Simulation summary

Calculations on Al4SiC4 (Pnma) with the study of doping limits (r2SCAN, against HSE06's band edges) yield an E_F − E_V at the p-type doping limit of 1.15 eV, an n-type doping limit below the CBM of 0.49 eV and a larger of the n-type and p-type doping limits of 1.15 eV.

Calculations on Pb8MnZr7O24 (Pm-3m) with r2SCANh yield a formation energy per atom of -2.52 eV per atom.

With r2SCAN, we obtain for Zr4TaN4 (I4/m) a volume of 12.9 Å³/atom.

With r2SCAN, we obtain for a (110)-oriented MgCu2-type CaAl2 surface a surface energy of 1.06 J/m^2.